Computed values

[CCSD(T)//ωB97X-D3(BJ)] gaseous Ti(SH), name: (sulfanyl)titanium (remark: not checked against measurements): IE_ad = 6.68 eV, electron affinity (vertical) = 1.19 eV, EA_ad = 1.23 eV, vertical detachment energy of the anion = 1.27 eV